Calculated properties

We ran r²SCAN on interstitial Bi in amorphous SiO$_{2}$ (net charge 0, mean of per-cell minimum-energy sites) (remark: a learned potential made the glass) and found that its Bader effective charge of Bi, positive for electron loss is 0.12 e and its net spin moment is 3 μ_B.
We ran r2SCAN (VASP) on Bi substituting for Ag at an intrinsic stacking fault (ISF) on (111) in Ag in Fm-3m and found that its Q$_{Bader}$(Bi), site nearest the fault plane is 0.2 e, its d$_{min}$(Bi–Ag) at the site closest to the fault plane is 2.981 Å, its off-center displacement of Bi at the site closest to the fault plane is 0.00 Å, its Bader charge on Bi in the bulk-like region far from the fault is 0.2 e, its minimum Bi–Ag distance far from the fault plane is 2.980 Å and its Bi off-site displacement (far from the fault plane) is 0.00 Å.